Calculated properties

An In atom (bonded to 5 O; to 6 O without the defect; 2.44 Å from the defect) at an O vacancy holding two H (charge 0; as two H on metals; the missing O was bonded to 3 In and 1 Zn; nearest metals In at 2.0 Å, In at 2.1 Å, In at 2.4 Å, Zn at 2.7 Å and In at 3.3 Å) in amorphous In-Zn mixed oxide with a molar In-to-Zn ratio of 2:1 was studied in DFT-r2SCAN (remark: such values missed their lab check, which had only other elements; a learned potential made the glass), where its ¹¹⁵In nuclear quadrupole coupling constant (C_Q) equals 250 MHz and its asymmetry parameter η of the electric field gradient tensor equals 0.57. An In atom (bonded to 6 O at 2.07 to 2.36 Å) in amorphous In-Ga oxide (In:Ga = 3:1) (defect-free, quenched sample 8) was studied in r²SCAN with semicore states (remark: such values missed their lab check, which had only other elements; a learned potential made the glass), where its ¹¹⁵In nuclear quadrupole coupling constant (C_Q) equals 272 MHz. Within HSE06 on r²SCAN geometries, an In atom (bonded to 5 O; 3.89 Å from the defect) at interstitial H (charge +1; as a hydroxyl; nearest metals Ga at 2.3 Å, Ga at 2.4 Å, Ga at 2.7 Å, Ga at 2.8 Å and In at 2.9 Å) in amorphous In-Ga mixed oxide with a molar In-to-Ga ratio of 1:1 (remark: such values missed their lab check, which had only other elements; a learned potential made the glass) is found to have a ¹¹⁵In nuclear quadrupole coupling constant (C_Q) of 278 MHz. An In atom (bonded to 6 O; 3.93 Å from the defect) at an O vacancy (charge 0; the missing O was bonded to 2 Ga; nearest metals Ga at 1.7 Å, Ga at 1.7 Å, Zn at 2.7 Å, Ga at 2.9 Å and Zn at 3.1 Å) in amorphous InGaZnO_x (In/Ga/Zn molar ratio 1/4/1) was studied in HSE06 on r²SCAN geometries (remark: such values missed their lab check, which had only other elements; a learned potential made the glass), where its ¹¹⁵In nuclear quadrupole coupling constant (C_Q) equals 110 MHz. An In atom (bonded to 5 O; to 6 O without the defect; 2.25 Å from the defect) at an O vacancy with one H 2.9 Å away (charge -1; as H on metal; the missing O was bonded to 1 In and 2 Ga; the metals nearest to the vacant site are Ga at 1.4 Å, Ga at 1.6 Å, In at 2.2 Å, Ga at 2.8 Å and Ga at 3.5 Å) in amorphous InGaZnO_x (In/Ga/Zn molar ratio 2/3/1) was studied in LAK on r²SCAN geometries (remark: such values missed their lab check, which had only other elements; a learned potential made the glass; metals trap two of the electrons, and in HSE06 such forms are almost never as stable as charge +1), where its ¹¹⁵In nuclear quadrupole coupling constant (C_Q) equals 306 MHz. Within LAK on r²SCAN geometries, an In atom (bonded to 5 O; 2.56 Å from the defect) at interstitial H (charge +1; as a hydroxyl; nearest metals Ga at 2.4 Å, In at 2.6 Å, Ga at 2.7 Å, Ga at 2.9 Å and Ga at 3.0 Å) in amorphous In-Ga mixed oxide with a molar In-to-Ga ratio of 1:5 (remark: such values missed their lab check, which had only other elements; a learned potential made the glass) is found to have a ¹¹⁵In nuclear quadrupole coupling constant (C_Q) of 183 MHz. An In atom (bonded to 5 O and 1 H; to 5 O without the defect; 2.24 Å from the defect) at an O vacancy holding one H (charge +1; as H on metal; the missing O was bonded to 2 In, 1 Ga and 1 Zn; nearest metals Ga at 1.8 Å, Zn at 2.1 Å, In at 2.2 Å, In at 2.5 Å and In at 3.4 Å) in amorphous In-Ga-Zn oxide (In:Ga:Zn = 3:2:1) was studied in LAK on r²SCAN geometries (remark: such values missed their lab check, which had only other elements; a learned potential made the glass), where its ¹¹⁵In nuclear quadrupole coupling constant (C_Q) equals -232 MHz. Within HSE06 on r²SCAN geometries, an In atom (bonded to 6 O; 2.72 Å from the defect) at an O vacancy holding two H (charge +2; as one H on metal and a hydroxyl; the missing O was bonded to 2 In and 1 Ga; nearest metals Ga at 1.9 Å, In at 2.2 Å, In at 2.2 Å, In at 3.4 Å and In at 3.7 Å) in amorphous In-Ga oxide (In:Ga = 2:1) (remark: such values missed their lab check, which had only other elements; a learned potential made the glass) is found to have a ¹¹⁵In nuclear quadrupole coupling constant (C_Q) of 288 MHz. Within LAK on r²SCAN geometries, an In atom (bonded to 4 O; to 6 O without the defect; 2.28 Å from the defect) at an O vacancy holding one H (charge +1; as H on metal; the missing O was bonded to 2 In, 1 Ga and 1 Zn; nearest metals Ga at 1.7 Å, In at 2.2 Å, In at 2.3 Å, Zn at 2.7 Å and Ga at 3.2 Å) in amorphous In-Ga-Zn oxide (In:Ga:Zn = 3:1:1) (remark: such values missed their lab check, which had only other elements; a learned potential made the glass; includes a lasting rearrangement of the glass; the sign means little, as η is near 1) is found to have a ¹¹⁵In nuclear quadrupole coupling constant (C_Q) of 279 MHz. An In atom (bonded to 5 O; 2.51 Å from the defect) at interstitial H (charge -1; as a hydroxyl; nearest metals In at 2.5 Å, In at 2.6 Å, In at 2.6 Å, In at 2.8 Å and In at 2.9 Å) in amorphous In-Zn mixed oxide with a molar In-to-Zn ratio of 5:1 was studied in DFT-r2SCAN (remark: such values missed their lab check, which had only other elements; a learned potential made the glass; it may ionize in a larger cell; metals trap two of the electrons, and in HSE06 such forms are almost never as stable as charge +1), where its ¹¹⁵In nuclear quadrupole coupling constant (C_Q) equals -257 MHz and its asymmetry parameter η of the electric field gradient tensor equals 0.52. An In atom (bonded to 5 O; to 6 O without the defect; 2.18 Å from the defect) at an O vacancy with one H 2.9 Å away (charge -1; as H on metal; the missing O was bonded to 3 In and 1 Zn; the metals nearest to the vacant site are In at 1.9 Å, In at 2.1 Å, Zn at 2.2 Å, In at 2.2 Å and In at 3.6 Å) in amorphous InGaZnO_x (In/Ga/Zn molar ratio 4/1/1) was studied in HSE06 on r²SCAN geometries (remark: such values missed their lab check, which had only other elements; a learned potential made the glass; it may ionize in a larger cell; metals trap two of the electrons, and in HSE06 such forms are almost never as stable as charge +1), where its ¹¹⁵In nuclear quadrupole coupling constant (C_Q) equals 206 MHz. Within LAK on r²SCAN geometries, an In atom (bonded to 5 O; to 6 O without the defect; 3.70 Å from the defect) at interstitial H (charge +1; as a hydroxyl; nearest metals In at 2.6 Å, In at 2.7 Å, In at 2.7 Å, In at 2.9 Å and In at 2.9 Å) in amorphous In₂O₃ (a-In₂O₃) (remark: such values missed their lab check, which had only other elements; a learned potential made the glass) is found to have a ¹¹⁵In nuclear quadrupole coupling constant (C_Q) of -153 MHz. An In atom (bonded to 6 O; 2.80 Å from the defect) at interstitial H (charge -1; as a hydroxyl; nearest metals Zn at 2.5 Å, Zn at 2.6 Å, In at 2.8 Å, Ga at 3.0 Å and In at 3.2 Å) in amorphous In-Ga-Zn oxide (In:Ga:Zn = 2:1:3) was studied in DFT-r2SCAN (remark: such values missed their lab check, which had only other elements; a learned potential made the glass; it may ionize in a larger cell; metals trap two of the electrons, and in HSE06 such forms are almost never as stable as charge +1; includes a lasting rearrangement of the glass; the sign means little, as η is near 1), where its ¹¹⁵In nuclear quadrupole coupling constant (C_Q) equals -196 MHz and its asymmetry parameter η of the electric field gradient tensor equals 0.90. An In atom (bonded to 6 O; 3.76 Å from the defect) at an O vacancy with one H 4.6 Å away (charge -1; as H on metal; the missing O was bonded to 3 In and 1 Zn; the metals nearest to the vacant site are In at 1.7 Å, In at 2.3 Å, In at 2.5 Å, In at 2.5 Å and Zn at 3.5 Å) in amorphous In-Zn mixed oxide with a molar In-to-Zn ratio of 1:1 was studied in DFT-r2SCAN (remark: such values missed their lab check, which had only other elements; a learned potential made the glass; it may ionize in a larger cell; metals trap two of the electrons, and in HSE06 such forms are almost never as stable as charge +1), where its ¹¹⁵In nuclear quadrupole coupling constant (C_Q) equals 235 MHz and its asymmetry parameter η of the electric field gradient tensor equals 0.50. An In atom (with a share of the trapped electrons; neighbours O at 2.15, 2.16, 2.26 and 2.28 Å; nearest metal In at 3.10 Å; 4.09 Å from the defect) at interstitial H (charge -1; as a hydroxyl; nearest metals In at 2.7 Å, In at 2.8 Å, Zn at 2.9 Å, In at 3.2 Å and In at 3.3 Å) in amorphous InGaZnO_x (In/Ga/Zn molar ratio 10/1/1) was studied in DFT-r2SCAN (remark: such values missed their lab check, which had only other elements; a learned potential made the glass; it may ionize in a larger cell; metals trap two of the electrons, and in HSE06 such forms are almost never as stable as charge +1), where its ¹¹⁵In nuclear quadrupole coupling constant (C_Q) equals -201 MHz and its asymmetry parameter η of the electric field gradient tensor equals 0.50.